InScO3 in C2/m, (100) facet, 11.5 Å thick layer | PBEsol | mean distance to the closest neighbouring atom: 2.048 Å | extent of the slab's atomic coordinates along the surface normal: 10.01 Å | minimum interatomic distance: 1.981 Å
RuNiSi4 in P4/mmm, (101) facet, 9.5 Å thick layer | PBEsol | mean distance to the closest neighbouring atom: 2.329 Å | extent of the slab's atomic coordinates along the surface normal: 7.704 Å | minimum interatomic distance: 2.278 Å
YTiGe in P4/nmm, (100) surface, 8.0 Å film | PBEsol | mean distance to the closest neighbouring atom: 2.726 Å | extent of the slab's atomic coordinates along the surface normal: 6.028 Å | minimum interatomic distance: 2.612 Å
Ga2AuBi3 in P6/mmm, (11-20) facet, 5.4 Å thick layer | PBEsol | mean distance to the closest neighbouring atom: 2.794 Å | extent of the slab's atomic coordinates along the surface normal: 3.122 Å | minimum interatomic distance: 2.675 Å
CuSnO2 in P4mm, sheet, 4 layers | PBE+D3(BJ) | mean distance to the closest neighbouring atom: 2.027 Å | z_max − z_min of the atomic positions: 14.46 Å | average spacing between neighboring layers: 4.305 Å
HgAs2O6 in P-31m, (11-20) facet, 7.4 Å thick layer | PBE | mean distance to the closest neighbouring atom: 1.843 Å | extent of the slab's atomic coordinates along the surface normal: 7.723 Å | minimum interatomic distance: 1.751 Å
InGaAlP3 in Imm2, (010) facet, 4.0 Å thick layer | PBE | mean distance to the closest neighbouring atom: 2.346 Å | extent of the slab's atomic coordinates along the surface normal: 3.304 Å | minimum interatomic distance: 2.302 Å
WGeSi in Cmcm, (001) surface, 7.0 Å film | PBE | mean distance to the closest neighbouring atom: 2.545 Å | extent of the slab's atomic coordinates along the surface normal: 5.298 Å | minimum interatomic distance: 2.499 Å
AuCuSn2 in P-3m1, (11-20) facet, 6.3 Å thick layer | PBEsol | mean distance to the closest neighbouring atom: 2.644 Å | extent of the slab's atomic coordinates along the surface normal: 4.243 Å | minimum interatomic distance: 2.598 Å
ordered Sc0.25In0.5Al0.25N in Cm, (010) facet, 3.4 Å thick layer | r²SCAN | mean distance to the closest neighbouring atom: 1.899 Å | extent of the slab's atomic coordinates along the surface normal: 2.950 Å | minimum interatomic distance: 1.782 Å
D022 titanium trialuminide, (100) facet, 7.6 Å thick layer | PBEsol | mean distance to the closest neighbouring atom: 2.696 Å | extent of the slab's atomic coordinates along the surface normal: 5.813 Å | minimum interatomic distance: 2.682 Å
Hf3SeS5 in P31m, atomically thin sheet, layer count 1 | PBE+D3(BJ) | mean distance to the closest neighbouring atom: 2.559 Å | z_max − z_min of the atomic positions: 3.090 Å | lattice parameter a: 6.293 Å
RbO in Immm, (100) facet, 4.2 Å thick layer | r²SCAN | mean distance to the closest neighbouring atom: 2.090 Å | extent of the slab's atomic coordinates along the surface normal: 2.123 Å | minimum interatomic distance: 1.519 Å
TlCl in Fm-3m, (001) surface, 6.5 Å film | PBE | mean distance to the closest neighbouring atom: 2.969 Å | extent of the slab's atomic coordinates along the surface normal: 3.229 Å | minimum interatomic distance: 2.969 Å
nickel, (001) facet, 8.8 Å thick layer | PBE | mean distance to the closest neighbouring atom: 2.451 Å | extent of the slab's atomic coordinates along the surface normal: 6.938 Å | minimum interatomic distance: 2.442 Å
Ru3RhCo2Al6 in P2/m, (100) facet, 18.6 Å thick layer | PBEsol | mean distance to the closest neighbouring atom: 2.504 Å | extent of the slab's atomic coordinates along the surface normal: 16.71 Å | minimum interatomic distance: 2.441 Å
B1 hafnium carbide, (001) facet, 4.6 Å thick layer | PBE | mean distance to the closest neighbouring atom: 2.220 Å | extent of the slab's atomic coordinates along the surface normal: 2.249 Å | minimum interatomic distance: 2.220 Å
Li3In in I4/mmm, (100) facet, 4.2 Å thick layer | PBE | mean distance to the closest neighbouring atom: 2.840 Å | extent of the slab's atomic coordinates along the surface normal: 3.042 Å | minimum interatomic distance: 2.806 Å
MgCdZn2O4 in P3m1, (11-20) surface, 5.0 Å film | PBEsol | mean distance to the closest neighbouring atom: 1.932 Å | extent of the slab's atomic coordinates along the surface normal: 3.740 Å | minimum interatomic distance: 1.852 Å
LaIrGe3 in I4mm, (100) facet, 6.6 Å thick layer | r²SCAN | mean distance to the closest neighbouring atom: 2.579 Å | extent of the slab's atomic coordinates along the surface normal: 4.728 Å | minimum interatomic distance: 2.374 Å
TaW5 in P2/m, (100) facet, 10.9 Å thick layer | LDA | mean distance to the closest neighbouring atom: 2.616 Å | extent of the slab's atomic coordinates along the surface normal: 9.532 Å | minimum interatomic distance: 2.486 Å
Hf5ZrN6 in C2/m, (100) facet, 4.8 Å thick layer | PBE | mean distance to the closest neighbouring atom: 2.168 Å | extent of the slab's atomic coordinates along the surface normal: 3.142 Å | minimum interatomic distance: 2.135 Å
O3-type sodium chromium disulfide, (11-20) facet, 3.5 Å thick layer | r²SCAN | mean distance to the closest neighbouring atom: 2.397 Å | extent of the slab's atomic coordinates along the surface normal: 1.978 Å | minimum interatomic distance: 2.272 Å
ZrNi, (010)-oriented slab, ≈10 Å thick, Zr → Ti substitution at the outermost Zr sites | PBE | mean distance to the closest neighbouring atom: 2.550 Å | z_max − z_min of the atomic positions: 7.148 Å | distance from a substituted site to the nearest host atom in the film: 2.483 Å
ScSbSe2Te in R3m, atomically thin sheet, number of layers: 3 | PBE+D3(BJ) | mean distance to the closest neighbouring atom: 2.795 Å | z_max − z_min of the atomic positions: 25.96 Å | average spacing between neighboring layers: 9.617 Å
manganese diselenide in Pa-3, (001) facet, 5.8 Å thick layer | PBEsol (remark: not the ground state) | mean distance to the closest neighbouring atom: 2.363 Å | extent of the slab's atomic coordinates along the surface normal: 4.770 Å | minimum interatomic distance: 2.345 Å
W2CO in P3m1, (11-20) facet, 4.4 Å thick layer | PBEsol | mean distance to the closest neighbouring atom: 1.967 Å | extent of the slab's atomic coordinates along the surface normal: 3.377 Å | minimum interatomic distance: 1.939 Å
CuPt-ordered InP0.5As0.5 in R3m, (11-20) facet, 8.5 Å thick layer | r²SCAN | mean distance to the closest neighbouring atom: 2.556 Å | extent of the slab's atomic coordinates along the surface normal: 7.074 Å | minimum interatomic distance: 2.522 Å
PbGe in F-43m, (110) facet, 6.8 Å thick layer | PBE | mean distance to the closest neighbouring atom: 2.799 Å | extent of the slab's atomic coordinates along the surface normal: 5.292 Å | minimum interatomic distance: 2.791 Å
WSiC2 in P3m1, (11-20) facet, 6.2 Å thick layer | PBEsol | mean distance to the closest neighbouring atom: 1.881 Å | extent of the slab's atomic coordinates along the surface normal: 4.911 Å | minimum interatomic distance: 1.797 Å
ordered W0.5Mo0.5B2 in R3m, (11-20) facet, 7.5 Å thick layer | PBEsol | mean distance to the closest neighbouring atom: 1.895 Å | extent of the slab's atomic coordinates along the surface normal: 6.165 Å | minimum interatomic distance: 1.664 Å
Pb4SnSe5 in R-3m, (11-20) facet, 6.6 Å thick layer | PBE | mean distance to the closest neighbouring atom: 2.821 Å | extent of the slab's atomic coordinates along the surface normal: 4.410 Å | minimum interatomic distance: 2.687 Å